Calculated properties

## O_ads on Pt(111) covered with one monolayer of Pd and then dosed with 30 L of O2 at 200 K
kinetic Monte Carlo on r2SCAN (VASP) results
θO: 0.21 ML